Crystal; Space group; System; Functional; Formation enthalpy [eV/atom]
orthorhombic OsB2; Pmmn; -; r2SCAN+rVV10; -0.23
ThPt3Hg; I4/mmm; spin polarization neglected; r2SCAN+rVV10; -0.80
PbSnF6; R-3; -; r2SCAN meta-GGA; -2.69
ScZrS3; P3m1; -; r2SCAN meta-GGA; -1.90
DyNi2B2; C2/c; -; r2SCAN meta-GGA; -0.61
YbUO4; R-3m; -; r2SCAN+rVV10; -3.69
ZrS2Cl2; C2/m; -; HSE06+D3; -1.59
bismuth zinc titanate (Bi2ZnTiO6); I4mm; -; r2SCAN+rVV10; -2.00